At the DFT (PBEsol) level, site-exchange disorder in lanthanum disilicide (LaSi2) (I41/amd) (long-range order parameter 0.74, where 1 is ordered and 0 random) (remark: from only two cells; the lattice partly rebuilt itself on relaxing; a cell changed shape, which a film might not allow; not fully relaxed) shows a typical nearest-neighbor distance d(La–La) of 3.86 Å, a typical interatomic distance from lanthanum to the closest silicon atom of 3.04 Å and a typical nearest-neighbor distance d(Si–Si) of 2.38 Å.